Compound & Space group & Case & Theory & Remark & Result \\
\hline
VRuSi & Pnma & - & DFT-r2SCAN & - & maximum atomic magnetic moment μ$_{max}$ 1.33 Bohr magnetons; magnetisation μ$_{0M}$ 0.00 T; absolute value of the spin polarization at E$_{F}$ 0.00 %; energy advantage of parallel spin alignment over the best alternative arrangement -62 meV per magnetic atom \\
CsRbPt & P6$_{3}$/mmc & (11$\bar{2}$1) face & r2SCAN+rVV10 & perhaps lowered by a distortion & surface energy γ 0.4 J/m^2 \\